Calculated properties

Mo(CH3NCH2)(N(CH3)2) adsorbed on Si-terminated Mo3Si(110) precovered with 14.8 Si per nm², A = 1.35 nm² by rev-vdW-DF2 (remark: the surface itself rearranges; the layer has a lower arrangement that the search missed) → Bader net charge Q<sub>ads</sub> -0.95 e, Δφ on adsorption -0.75 eV, maximum harmonic vibrational wavenumber of the adsorbate 3038 1/cm
the gas-phase protolysis BCl2OH + H2O → BCl(OH)2 + HCl by transition-state theory with Eckart tunneling on CCSD(T)//ωB97X-D3(BJ) (remark: the same calculation in ωB97M-V missed its lab check on rates) → log₁₀ of the second-order rate constant (cm³ molecule⁻¹ s⁻¹) in the infinite-pressure limit at 100 °C -21.2, log₁₀ of the second-order rate constant (cm³ molecule⁻¹ s⁻¹) in the infinite-pressure limit at 200 °C -19.6, log₁₀ of the second-order rate constant (cm³ molecule⁻¹ s⁻¹) in the infinite-pressure limit at 300 °C -18.5, log₁₀ of the second-order rate constant (cm³ molecule⁻¹ s⁻¹) in the infinite-pressure limit at 400 °C -17.7
the gas-phase dissociative ionization e⁻ + Cu(nacnac)(CNMe) → Cu(nacnac) + CNMe⁺ + 2 e⁻, CNMe: methyl isocyanide, nacnac: N,N'-dimethyl-2,4-pentanediiminato by ωB97M-V//ωB97X-D3(BJ) (remark: not checked against measurements) → thermochemical threshold at 0 K 12.79 eV
bare tetragonal SrTiO3(001), TiO2-ended, ordered monolayer of the thiol C6H6S (R-SH → RS* + H*, R = phenyl, H* on a surface anion), 4.95 × 10¹⁴ molecules/cm², 3 per cell by rev-vdW-DF2 (remark: this kind of calculation missed its lab check; such tilts were far too large; not every molecule is bonded to the surface; protons moved, so the layer isn't quite the equation's product) → mean tilt angle θ of the tails relative to the surface normal 73.7 deg
intermediate in the gas-phase ligand-exchange reaction InH<sub>2</sub>Cl + BH<sub>3</sub> → InH<sub>3</sub> + BH<sub>2</sub>Cl, 2S+1 = 1, both reactant-side and product-side bonds present by ωB97X-D3(BJ) → separation of the boron and chlorine atoms between which the reaction forms a bond 1.98 Å, B-Cl MBO (bond formed on reaction) 0.75
S-covered Ir(100) at a coverage of 13.6 S atoms/nm², starting from the clean surface, reaction S(g) → S(surface), cell area 1.18 nm² by RPBE//r2SCAN+rVV10 (remark: r2SCAN+rVV10 missed its lab check; a rebuilt layer, which a real surface needn't reach) → mean energy change of the reaction on going from zero to this coverage -3.70 eV
GaN, complex formed by an oxygen dopant on a nitrogen site and fluorine at an interstitial site (O<sub>N</sub>–F<sub>i</sub>), charge 0, Cs symmetry, local vibrational mode: the 3rd highest of 5, mainly a stretch of Ga-F, in a phonon gap by RPBE at r2SCAN's lattice (remark: its lab check passed, but had no case like this) → harmonic wavenumber for a supercell of 72 lattice sites with single-k-point sampling 431 1/cm
ZrN (Fm-3m), dissolved Pd, rich limits set by the pure elements or spontaneous vacancies, ignoring other compounds by r2SCAN (remark: not checked against measurements) → equilibrium activation energy for diffusion by the interstitial mechanism, relative to its most stable site (Zr-rich limit) 6.27 eV, equilibrium activation energy for diffusion by the interstitial mechanism, relative to its most stable site (N-rich limit) 7.25 eV
gas-phase protolysis Cu(P(CH3)3)(acac) + N2H4 → Cu(P(CH3)3)(NH2NH) + Hacac, Hacac: acetylacetone (enol), acac: acetylacetonate by ωB97X-D3(BJ) → length of the newly formed Cu–N bond in the first product 1.83 Å, Mayer bond order between the newly bonded Cu and N atoms in the first product 0.94, Hirshfeld charge of Cu in the first product 0.23 e, length of the newly formed H–O bond in the second product 1.01 Å, MBO of the newly formed H–O bond in product 2 0.86
hydroxylated (101) face of α-cristobalite SiO<sub>2</sub> with 4.9 OH nm⁻² present as single silanols, loss peak (mostly the O-H stretch of OH bonded to Ru and Si) in the infrared difference spectrum (after less before, reacting groups only, field normal to the surface, 20 cm-1 line width) of the step O-Ru(C5H5)* + HCOOH → O-Ru(O2CH)* + CpH (earlier: RuCp2 binds at O-H and loses Cp as CpH), simulation cell of 1.6 nm² by r2SCAN+rVV10 (remark: such values missed their lab check in r2SCAN+rVV10; the product may have lower forms) → ω<sub>harm</sub> 3792 1/cm
zinc-blende CdTe (F-43m), interstitial Pt by DD-RSH-CAM (remark: a lower state may be missing; this method missed its lab check on levels) → 300 K emission peak width (FWHM) for capture of a CBM electron by the +1 charge state 0.25 eV
cubic diamond (C), complex formed by a substitutional magnesium dopant and hydrogen at an interstitial site (Mg<sub>C</sub>–H<sub>i</sub>), defect charge -1, Cs point symmetry by r2SCAN (remark: may depend on the cell's size and k-points) → H–C bond length at the defect 1.028 Å, Mg–H bond length at the defect 1.558 Å, total spin magnetic moment 0 μ_B
Si<sub>2</sub>Ti (Fddd, #70), randomly distributed Sb_Si substitutional defects, defect-to-lattice-site ratio 11.9:100, corresponding to 18% of the silicon positions by PBEsol → atomic RMSD from ideal lattice sites 0.12 Å, ε₁,max over all cells, relative to the perfect crystal at equal volume, ±2 points 0.5 %
the reaction Ta(CH3OH)(CH3O)3(NH)* → Ta(CH3O)3(NH)* + CH3OH* on N-terminated ε-TaN(10-11) by harmonic transition-state theory on RPBE//rev-vdW-DF2 → log₁₀ of the forward rate constant k<sub>f</sub> (s⁻¹) at 200 °C 9.8, log₁₀ of the forward rate constant k<sub>f</sub> (s⁻¹) at 300 °C 10.3, log₁₀ of the forward rate constant k<sub>f</sub> (s⁻¹) at 400 °C 10.8, lg(k<sub>rev</sub>/s⁻¹) at 300 °C, site-normalised, unit coverages 1.4
zinc-blende GaAs (F-43m), vacancy of As next to interstitial H, charge +2, C3v symmetry by HSE06 at r2SCAN's lattice → H–Ga bond length at the defect (64-site supercell, single k-point) 1.612 Å
Zn<sub>2</sub>SiO<sub>4</sub> in the amorphous state, reaction Zn-O + NH3 → Zn-NH2 + H-O of one molecule with one Zn-O bond, one representative 2.07 Å bond, the attacked zinc having 4 O neighbours and the leaving O having 1 Si and 3 Zn neighbours at 98°, 113° and 121° from the bond, at the transition state by r2SCAN+rVV10 (remark: a learned potential made the glass; other bonds change too) → Bader effective charge of the Zn being attacked 1.28 e, Bader charge of the leaving oxygen -1.49 e, net Bader charge on the reacting molecule's N -1.31 e, partial charge (Bader) on the transferred H 0.64 e
SiCl3F adsorbed on Si-terminated HfSi(210) (axes b < c < a) by detailed balance with unit sticking on r2SCAN+rVV10//rev-vdW-DF2 (remark: the same calculation in rev-vdW-DF2 missed its lab check on binding energies) → log10 of the thermal desorption rate constant k<sub>des</sub> in s⁻¹ at 200 °C 10.0, log10 of the thermal desorption rate constant k<sub>des</sub> in s⁻¹ at 300 °C 11.0, log10 of the thermal desorption rate constant k<sub>des</sub> in s⁻¹ at 400 °C 11.7
SiH<sub>4</sub> adsorbed on the Ru(10-15) surface with 1.8 preadsorbed acetylacetonate ligands per nm², 1.69 nm² cell, acac: acetylacetonate by rev-vdW-DF2 (remark: this method missed its lab check on clean surfaces; an adsorbed state may be short-lived; it may split as it lands) → E<sub>ads</sub> (negative if bound) -3.14 eV
AlN (wurtzite), Ca content 16.7% and Ge content 16.7% of cation sites, zero external stress, single Al<sub>32</sub>Ca<sub>8</sub>Ge<sub>8</sub>N<sub>48</sub> SQS cell, concerted ferroelectric switching via layered hexagonal geometry by PBEsol (remark: not checked against measurements) → polarization switching barrier 250.4 meV per formula unit, total energy change on polarization reversal with the dopant configuration frozen -9.3 meV per formula unit, half the switched polarization along c 125.2 μC/cm2
abstraction reaction VCl<sub>4</sub> + CH<sub>3</sub> → VCl<sub>3</sub> + CH<sub>3</sub>Cl in the gas phase by transition-state theory with Eckart tunneling on PW6B95-D3(BJ)//ωB97X-D3(BJ) (remark: not checked against measurements) → log₁₀ of the second-order rate constant (cm³ molecule⁻¹ s⁻¹) in the infinite-pressure limit at 100 °C -11.7, log₁₀ of the second-order rate constant (cm³ molecule⁻¹ s⁻¹) in the infinite-pressure limit at 200 °C -11.7, log₁₀ of the second-order rate constant (cm³ molecule⁻¹ s⁻¹) in the infinite-pressure limit at 300 °C -11.7, log₁₀ of the second-order rate constant (cm³ molecule⁻¹ s⁻¹) in the infinite-pressure limit at 400 °C -11.7
intermediate in the aqueous cleavage of the Si-H bond of Si(OSiH3)2(SiH3)-H (a cluster model of silicon's native oxide) by F⁻ with NH4⁺, 3 further explicit waters, etchant at 1 mol/L, its parts already together, associative path; at this point: adduct by ωB97M-V/SMD//B3LYP-D4 → Si-H WBO (bond to leaving group) 0.86, partial charge on the central Si from IAO population analysis 1.21 e, IAO atomic charge on the departing H atom -0.20 e, bond order (Wiberg) of the new Si–F linkage 0.36
amorphous indium gallium zinc oxide with an atomic ratio of In:Ga:Zn = 2:1:3, Zn atom (bonded to 4 O; 3.46 Å from the defect) at an O vacancy holding one H (charge +1; as H on metal; the missing O was bonded to 1 In, 1 Ga and 2 Zn; nearest metals Zn at 1.8 Å, Zn at 1.9 Å, In at 2.2 Å, Ga at 2.3 Å and Zn at 3.4 Å) by LAK on r2SCAN geometries (remark: such values missed their lab check; a learned potential made the glass) → ⁶⁷Zn NQCC (C_Q) 24.4 MHz
one S atom on free-standing graphene with a six-atom hole (one ring), at the point of landing by r2SCAN+rVV10 → perpendicular distance to the sheet mid-plane 0.00 Å, net Bader charge of sulfur 0.24 e, magnetic moment in the PAW sphere of S 0.00 μ_B, minimum guest-to-sheet sulfur–carbon distance r<sub>min</sub> 1.78 Å, largest sheet-atom displacement 0.17 Å, total spin magnetic moment 0.00 μ_B
luzonite AlAs<sub>4</sub>Ga<sub>3</sub>, boron at an interstitial site (B<sub>i</sub>), atomically ordered alloy by G0W0 from r2SCAN + r2SCAN relaxation energies (remark: a lower state may be missing; a charge may not be stable; not converged with the cell's size; not checked against measurements) → transition level ε(1+/0) measured from the VBM 1.32 eV, acceptor ionization energy (0/1-) 1.25 eV